Calculations on CH3 adsorbed on Ru(0001), with a full layer of H in fcc hollows (coverage 0.99 per nm², reacted: CH4 (with H from the surface, unbound)) with rev-vdW-DF2 (remark: not checked against measurements; other products may be lower) yield a reaction energy for chemisorption from the gas, with reaction at the surface (negative = exothermic) of -2.10 eV.
Calculations on WF6 on Si-CH3-terminated α-cristobalite SiO2(101) (4.9 Si-CH3 per nm²) (coverage 0.61 per nm², reacted: split into WCH3F5 (with CH3 from the surface, unbound) and F (on Si), 1 W-F bond opened) with HSE06-D3//r2SCAN+rVV10 (remark: not checked against measurements; other products may be lower) yield a reaction energy for chemisorption from the gas, with reaction at the surface (negative = exothermic) of -0.42 eV.
With vdW-DF2, we obtain for octafluorocyclobutane adsorbed on bare NiSi(010), in the setting Pnma, whose b is the shortest axis (coverage 0.89 per nm², reacted: split into C4F6 (unbound) and 2 × F (on Si), 2 C-F bonds opened) (remark: not checked against measurements; the thin slab distorts; the surface is metastable, as it has a lower form; other products may be lower) a reaction energy for chemisorption from the gas, with reaction at the surface (negative = exothermic) of -4.09 eV.
Calculations on GaMe3 adsorbed on Si(100)-(2×1), with one Cl on each dimer atom (coverage 0.85 per nm², reacted: split into GaC2H6Cl (with Cl from the surface, unbound) and CH3 (on Si), 1 Ga-C bond opened) with RPBE-D3//r2SCAN+rVV10 (remark: not checked against measurements; other products may be lower) yield a reaction energy for chemisorption from the gas, with reaction at the surface (negative = exothermic) of -1.08 eV.
With r2SCAN+rVV10, we obtain for Al(111) with adsorbed O3 and no other surface species or termination layer (coverage 0.91 per nm², reacted: split into 3 × O (on Al), 2 O-O bonds opened) (remark: this method missed its lab check; other products may be lower) a reaction energy for chemisorption from the gas, with reaction at the surface (negative = exothermic) of -16.36 eV.
Calculations on hexafluoroacetylacetone (enol) adsorbed on bare Cu2O(111) (coverage 0.81 per nm², reacted: split into C5HO2F6 (on Cu) and H (on O), 1 O-H bond opened) with ωB97M-V//r2SCAN+rVV10 (remark: not checked against measurements; other products may be lower) yield a reaction energy for chemisorption from the gas, with reaction at the surface (negative = exothermic) of -2.17 eV.
Calculations on Nb(110) with adsorbed SiH4 and no other surface species or termination layer (coverage 0.81 per nm², reacted: split into SiH (on Nb) and 3 × H (on Nb), 3 Si-H bonds opened) with vdW-DF2 (remark: the same calculation in r2SCAN+rVV10 missed its lab check) yield a reaction energy for chemisorption from the gas, with reaction at the surface (negative = exothermic) of -2.51 eV.
With HSE06-D3//r2SCAN+rVV10, we obtain for N2O on the fully Si–H terminated 4H-SiC(0001) surface (coverage 1.02 per nm², reacted: split into N2 (unbound) and OH (with H from the surface, on Si), 1 N-O bond opened) (remark: not checked against measurements; other products may be lower) a reaction energy for chemisorption from the gas, with reaction at the surface (negative = exothermic) of -4.10 eV.
Calculations on TiCl4 adsorbed on bare rutile SnO2(110) (coverage 0.78 per nm², reacted: split into TiCl3 (on O and Sn) and Cl (on Sn), 1 Ti-Cl bond opened) with ωB97M-V//r2SCAN+rVV10 (remark: not checked against measurements; depends on the slab's thickness; other products may be lower) yield a reaction energy for chemisorption from the gas, with reaction at the surface (negative = exothermic) of -3.98 eV.
Calculations on HCl on hydroxylated β-Ga2O3(010) (5.8 terminal and 5.8 bridging OH per nm²) (coverage 0.73 per nm², reacted: split into Cl (on Ga) and H (on O), 1 Cl-H bond opened) with RPBE-D3//r2SCAN+rVV10 (remark: not checked against measurements; other products may be lower) yield a reaction energy for chemisorption from the gas, with reaction at the surface (negative = exothermic) of -1.26 eV.
With r2SCAN+rVV10, we obtain for SiH3(NMe2) adsorbed on bare rutile TiO2(110) (coverage 0.87 per nm², reacted: its Si on 2 O, rearranged, and in the adsorbate 1 Si-H bond opened and 1 N-H bond formed) (remark: not checked against measurements; electrons probably enter the slab's conduction band, so it's sensitive to the cell and method; depends on the slab's thickness; other products may be lower) a reaction energy for chemisorption from the gas, with reaction at the surface (negative = exothermic) of -2.16 eV.
Calculations on W(110) with adsorbed AsH3 and no other surface species or termination layer (coverage 0.88 per nm², reacted: split into As (on W) and 3 × H (on W), 3 As-H bonds opened) with vdW-DF2 (remark: the same calculation in r2SCAN+rVV10 missed its lab check; other products may be lower) yield a reaction energy for chemisorption from the gas, with reaction at the surface (negative = exothermic) of -3.96 eV.